Relaxed structures from a DFT study of SiI2N(CH3)2 adsorbed on Si-terminated ZrSi2(021) (axes c < a < b)

They can include metastable forms and reference structures, such as a clean host or a free molecule. Learned potentials proposed many of the starting structures, and made any amorphous part.

A slab (C2H6I2NSi37Zr18), relaxed in rev-vdW-DF2 with the first 30 atoms held:
66
Lattice="9.9472 0 0 -3.7619 9.2084 0 0 0 27.5" pbc="T T F"
Si 2.498 0.55 6
Si 4.559 3.619 6
Si 6.621 6.689 6
Si 7.399 1.712 6.352
Si -0.487 4.781 6.352
Si 1.575 7.851 6.352
Zr 9.669 0.187 7.045
Zr 1.783 3.256 7.045
Zr 3.845 6.326 7.045
Zr 4.782 1.242 7.301
Zr 6.844 4.311 7.301
Zr -1.041 7.381 7.301
Si -0.833 2.787 7.993
Si 1.229 5.856 7.993
Si 3.291 8.926 7.993
Si 2.007 0.879 8.345
Si 4.068 3.949 8.345
Si 6.13 7.018 8.345
Si 5.917 2.707 9.291
Si -1.969 5.777 9.291
Si 0.093 8.846 9.291
Si 8.756 0.8 9.642
Si 0.871 3.869 9.642
Si 2.932 6.939 9.642
Zr 3.141 2.345 10.335
Zr 5.202 5.414 10.335
Zr -2.683 8.484 10.335
Zr 6.14 0.33 10.591
Zr 8.202 3.4 10.591
Zr 0.316 6.469 10.591
Si 0.515 1.9 11.269
Si 2.554 4.949 11.296
Si 4.63 8.035 11.252
Si 5.438 3.012 11.63
Si -2.432 6.104 11.646
Si -0.388 9.18 11.648
Si 7.258 1.785 12.583
Si -0.595 4.878 12.584
Si 1.454 7.926 12.564
Si 2.221 2.892 13.035
Si 4.261 5.985 12.951
Si -3.515 9.148 12.997
Zr 4.583 1.358 13.635
Zr 6.683 4.404 13.578
Zr -1.193 7.533 13.631
Zr 3.756 8.602 13.82
Zr -0.398 2.48 13.859
Zr 1.67 5.559 13.95
Si 6.124 7.027 14.136
Si 4.057 4.009 14.368
Si 1.842 0.972 14.576
Si 7.026 1.94 14.929
Si -0.891 5.019 14.912
Si 1.213 8.127 14.885
Si 3.827 5.048 16.405
H 1.917 3.091 16.531
I 4.764 7.585 16.565
N 2.096 5.213 16.774
H 0.47 3.911 17.157
C 1.569 3.891 17.203
H 1.963 7.234 17.421
C 1.597 6.239 17.704
H 0.497 6.255 17.659
H 1.891 3.657 18.233
I 5.062 4.077 18.379
H 1.908 6.018 18.742

A slab (C2H6I2NSi37Zr18), relaxed in rev-vdW-DF2 with the first 30 atoms held:
66
Lattice="9.9472 0 0 -3.7619 9.2084 0 0 0 27.5" pbc="T T F"
Si 2.498 0.55 6
Si 4.559 3.619 6
Si 6.621 6.689 6
Si 7.399 1.712 6.352
Si -0.487 4.781 6.352
Si 1.575 7.851 6.352
Zr 9.669 0.187 7.045
Zr 1.783 3.256 7.045
Zr 3.845 6.326 7.045
Zr 4.782 1.242 7.301
Zr 6.844 4.311 7.301
Zr -1.041 7.381 7.301
Si -0.833 2.787 7.993
Si 1.229 5.856 7.993
Si 3.291 8.926 7.993
Si 2.007 0.879 8.345
Si 4.068 3.949 8.345
Si 6.13 7.018 8.345
Si 5.917 2.707 9.291
Si -1.969 5.777 9.291
Si 0.093 8.846 9.291
Si 8.756 0.8 9.642
Si 0.871 3.869 9.642
Si 2.932 6.939 9.642
Zr 3.141 2.345 10.335
Zr 5.202 5.414 10.335
Zr -2.683 8.484 10.335
Zr 6.14 0.33 10.591
Zr 8.202 3.4 10.591
Zr 0.316 6.469 10.591
Si 0.503 1.888 11.256
Si 2.573 4.965 11.266
Si 4.637 8.008 11.258
Si -2.463 6.095 11.645
Si -0.379 9.175 11.649
Si 5.42 3.044 11.652
Si 7.255 1.815 12.584
Si -0.635 4.869 12.575
Si 1.437 7.948 12.594
Si 2.286 2.998 12.981
Si -3.593 9.073 12.976
Si 4.315 5.948 13.068
Zr 4.612 1.392 13.64
Zr 6.647 4.421 13.636
Zr -1.206 7.487 13.614
Zr -0.387 2.479 13.81
Zr 1.671 5.551 13.848
Zr 3.759 8.626 13.802
Si 1.973 0.907 14.221
Si 6.068 7.057 14.494
Si 3.877 4.02 14.558
Si 7.009 1.968 14.932
Si -0.838 5.017 14.913
Si 1.246 8.099 14.948
Si 4.793 8.777 16.228
I 0.642 1.551 16.536
N 5.936 7.274 16.506
H 4.126 6.141 16.637
H -2.024 8.017 16.719
H 5.625 5.213 16.926
C 5.122 6.178 17.103
C -2.722 7.342 17.232
H -2.273 6.338 17.268
H 5.013 6.352 18.184
H -2.899 7.703 18.258
I 7.6 0.067 18.531

A slab (C2H6I2NSi37Zr18), relaxed in rev-vdW-DF2 with the first 30 atoms held:
66
Lattice="9.9472 0 0 -3.7619 9.2084 0 0 0 27.5" pbc="T T F"
Si 2.498 0.55 6
Si 4.559 3.619 6
Si 6.621 6.689 6
Si 7.399 1.712 6.352
Si -0.487 4.781 6.352
Si 1.575 7.851 6.352
Zr 9.669 0.187 7.045
Zr 1.783 3.256 7.045
Zr 3.845 6.326 7.045
Zr 4.782 1.242 7.301
Zr 6.844 4.311 7.301
Zr -1.041 7.381 7.301
Si -0.833 2.787 7.993
Si 1.229 5.856 7.993
Si 3.291 8.926 7.993
Si 2.007 0.879 8.345
Si 4.068 3.949 8.345
Si 6.13 7.018 8.345
Si 5.917 2.707 9.291
Si -1.969 5.777 9.291
Si 0.093 8.846 9.291
Si 8.756 0.8 9.642
Si 0.871 3.869 9.642
Si 2.932 6.939 9.642
Zr 3.141 2.345 10.335
Zr 5.202 5.414 10.335
Zr -2.683 8.484 10.335
Zr 6.14 0.33 10.591
Zr 8.202 3.4 10.591
Zr 0.316 6.469 10.591
Si 0.513 1.895 11.298
Si 2.574 4.954 11.289
Si 4.632 8.027 11.302
Si 5.413 3.012 11.633
Si -2.449 6.106 11.64
Si -0.39 9.205 11.637
Si 7.237 1.794 12.604
Si -0.626 4.88 12.623
Si 1.434 7.97 12.578
Si 4.305 6.02 12.934
Si 2.215 2.933 12.975
Si -3.577 9.145 12.994
Zr 6.603 4.406 13.544
Zr -1.259 7.608 13.582
Zr 4.547 1.393 13.669
Zr 1.661 5.577 13.846
Zr -0.391 2.499 13.9
Zr 3.726 8.608 13.954
Si 6.063 7.058 14.381
Si 1.834 0.988 14.503
Si 3.981 4.145 14.519
Si 7.003 1.981 14.938
Si 1.154 8.086 14.898
Si -1.215 5.292 14.953
Si 5.038 5.711 15.996
I 0.722 4.02 16.324
I 3.871 7.995 17.093
H 4.797 3.214 17.296
N 5.889 5.017 17.323
H 7.149 6.694 17.555
C 5.509 3.754 17.937
H 6.4 3.114 18.074
C 6.839 5.794 18.106
H 7.738 5.187 18.315
H 5.042 3.911 18.927
H 6.404 6.113 19.072

A slab (C2H6I2NSi37Zr18), relaxed in rev-vdW-DF2 with the first 30 atoms held:
66
Lattice="9.9472 0 0 -3.7619 9.2084 0 0 0 27.5" pbc="T T F"
Si 2.498 0.55 6
Si 4.559 3.619 6
Si 6.621 6.689 6
Si 7.399 1.712 6.352
Si -0.487 4.781 6.352
Si 1.575 7.851 6.352
Zr 9.669 0.187 7.045
Zr 1.783 3.256 7.045
Zr 3.845 6.326 7.045
Zr 4.782 1.242 7.301
Zr 6.844 4.311 7.301
Zr -1.041 7.381 7.301
Si -0.833 2.787 7.993
Si 1.229 5.856 7.993
Si 3.291 8.926 7.993
Si 2.007 0.879 8.345
Si 4.068 3.949 8.345
Si 6.13 7.018 8.345
Si 5.917 2.707 9.291
Si -1.969 5.777 9.291
Si 0.093 8.846 9.291
Si 8.756 0.8 9.642
Si 0.871 3.869 9.642
Si 2.932 6.939 9.642
Zr 3.141 2.345 10.335
Zr 5.202 5.414 10.335
Zr -2.683 8.484 10.335
Zr 6.14 0.33 10.591
Zr 8.202 3.4 10.591
Zr 0.316 6.469 10.591
Si 0.507 1.887 11.278
Si 2.576 4.956 11.261
Si 4.623 8.017 11.258
Si 5.392 3.046 11.677
Si -2.485 6.116 11.654
Si -0.399 9.196 11.663
Si 7.227 1.832 12.592
Si -0.656 4.886 12.576
Si 1.405 7.971 12.592
Si 4.305 6.038 12.934
Si 2.294 2.983 13.033
Si -3.617 9.031 12.989
Zr 6.614 4.476 13.644
Zr -1.252 7.5 13.627
Zr 4.59 1.393 13.741
Zr -0.39 2.501 13.825
Zr 1.668 5.562 13.848
Zr 3.724 8.634 13.865
Si 1.859 0.917 14.285
Si 3.939 4.189 14.517
Si 5.899 7.088 14.516
Si 7.076 1.983 14.934
Si -0.865 5.026 14.907
Si 1.2 8.069 14.933
Si 1.605 1.187 16.571
I 4.109 1.788 16.968
H 1.906 4.012 17.012
N 0.571 2.382 17.281
H 0.281 4.444 17.584
H 8.913 1.053 17.681
C 1.086 3.695 17.672
I -2.446 8.195 17.741
H 8.542 2.783 17.868
C -0.632 2.012 18.03
H 1.449 3.688 18.717
H -0.427 1.94 19.114

A slab (C2H6I2NSi37Zr18), relaxed in rev-vdW-DF2 with the first 30 atoms held:
66
Lattice="9.9472 0 0 -3.7619 9.2084 0 0 0 27.5" pbc="T T F"
Si 2.498 0.55 6
Si 4.559 3.619 6
Si 6.621 6.689 6
Si 7.399 1.712 6.352
Si -0.487 4.781 6.352
Si 1.575 7.851 6.352
Zr 9.669 0.187 7.045
Zr 1.783 3.256 7.045
Zr 3.845 6.326 7.045
Zr 4.782 1.242 7.301
Zr 6.844 4.311 7.301
Zr -1.041 7.381 7.301
Si -0.833 2.787 7.993
Si 1.229 5.856 7.993
Si 3.291 8.926 7.993
Si 2.007 0.879 8.345
Si 4.068 3.949 8.345
Si 6.13 7.018 8.345
Si 5.917 2.707 9.291
Si -1.969 5.777 9.291
Si 0.093 8.846 9.291
Si 8.756 0.8 9.642
Si 0.871 3.869 9.642
Si 2.932 6.939 9.642
Zr 3.141 2.345 10.335
Zr 5.202 5.414 10.335
Zr -2.683 8.484 10.335
Zr 6.14 0.33 10.591
Zr 8.202 3.4 10.591
Zr 0.316 6.469 10.591
Si 0.511 1.883 11.268
Si 2.569 4.955 11.309
Si 4.637 8.037 11.258
Si -2.468 6.13 11.647
Si 5.407 3.026 11.651
Si -0.418 9.199 11.676
Si 7.231 1.816 12.577
Si -0.636 4.894 12.576
Si 1.403 7.955 12.593
Si 4.339 6.067 12.981
Si -3.581 9.063 12.966
Si 2.226 2.891 13.052
Zr 6.655 4.456 13.582
Zr 4.569 1.367 13.717
Zr -1.266 7.527 13.652
Zr -0.398 2.484 13.849
Zr 1.654 5.553 13.913
Zr 3.728 8.633 13.861
Si 4.015 4.083 14.307
Si 1.743 0.921 14.542
Si 5.965 7.164 14.525
Si 7.049 1.972 14.91
Si -0.908 5.02 14.897
Si 1.21 8.084 14.928
Si 4.095 4.247 16.621
I 4.169 1.698 17.041
I 1.788 5.095 17.241
H 7.337 5.031 17.472
H 6.613 3.41 17.627
N 5.224 5.013 17.657
H 5.855 7.034 17.653
H 4.106 6.802 17.882
C 6.536 4.45 17.966
C 5.092 6.39 18.127
H 6.706 4.478 19.057
H 5.228 6.426 19.222

A slab (C2H6I2NSi37Zr18), relaxed in rev-vdW-DF2 with the first 30 atoms held:
66
Lattice="9.9472 0 0 -3.7619 9.2084 0 0 0 27.5" pbc="T T F"
Si 2.498 0.55 6
Si 4.559 3.619 6
Si 6.621 6.689 6
Si 7.399 1.712 6.352
Si -0.487 4.781 6.352
Si 1.575 7.851 6.352
Zr 9.669 0.187 7.045
Zr 1.783 3.256 7.045
Zr 3.845 6.326 7.045
Zr 4.782 1.242 7.301
Zr 6.844 4.311 7.301
Zr -1.041 7.381 7.301
Si -0.833 2.787 7.993
Si 1.229 5.856 7.993
Si 3.291 8.926 7.993
Si 2.007 0.879 8.345
Si 4.068 3.949 8.345
Si 6.13 7.018 8.345
Si 5.917 2.707 9.291
Si -1.969 5.777 9.291
Si 0.093 8.846 9.291
Si 8.756 0.8 9.642
Si 0.871 3.869 9.642
Si 2.932 6.939 9.642
Zr 3.141 2.345 10.335
Zr 5.202 5.414 10.335
Zr -2.683 8.484 10.335
Zr 6.14 0.33 10.591
Zr 8.202 3.4 10.591
Zr 0.316 6.469 10.591
Si 0.501 1.877 11.298
Si 2.568 4.954 11.301
Si 4.634 8.021 11.289
Si 5.43 3.028 11.64
Si -2.441 6.127 11.633
Si -0.423 9.158 11.638
Si 7.255 1.803 12.622
Si -0.624 4.9 12.604
Si 1.411 7.937 12.578
Si 4.302 6.016 12.934
Si 2.19 2.921 12.993
Si -3.578 9.118 12.974
Zr 6.665 4.498 13.545
Zr 4.491 1.357 13.582
Zr -1.271 7.541 13.669
Zr 3.712 8.63 13.846
Zr -0.4 2.486 13.9
Zr 1.687 5.573 13.953
Si 4.005 3.995 14.376
Si 1.84 0.997 14.502
Si 5.914 7.023 14.523
Si -0.886 5.045 14.938
Si 1.198 8.151 14.898
Si 6.653 2.19 14.952
Si 4.859 5.447 15.995
I 8.562 0.878 16.324
I 2.305 5.668 17.093
N 5.819 4.902 17.317
H 7.082 6.589 17.314
H 4.734 3.104 17.523
C 6.846 5.719 17.944
C 5.447 3.724 18.087
H 7.772 5.131 18.078
H 6.345 3.115 18.299
H 6.522 6.083 18.938
H 4.979 3.999 19.051
